DFT results

Task: estimate the DFT (PBEsol) result for Sc2HfAu in P4/mmm.
Answer: Θ_D (elastic) 235.8 K

Q: What does DFT (PBEsol) give for AlB in R-3m?
A: The density of electronic states g(E) within roughly 0.2 eV on either side of the Fermi level is 0.195 states/eV per atom, the Fermi-surface average of v_F is 12.90 10⁵ m/s, the Drude ħω_p (rms average over x, y and z) is 9.575 eV, the bare in-plane plasma frequency ω_p,ab is 9.764 eV, the ħω_p,c is 9.188 eV and the directionally averaged resistivity–mean free path product is 7.681 10⁻¹⁶ Ω m².

Q: What does PET-OMAD-S (machine-learned potential) give for CuIn4AlSe8 in P-42m?
A: The stiffness matrix element C44 is 25.32 GPa, the ν_H is 0.270, the isotropic aggregate V_P is 3.256 km/s, the isotropic aggregate V_S is 1.829 km/s and the Θ_D (elastic) is 202.9 K.

Task: estimate the PBEsol+SOC result for A15 V3Ni.
Answer: density of electronic states g(E) within roughly 0.2 eV on either side of the Fermi level 1.498 states/eV per atom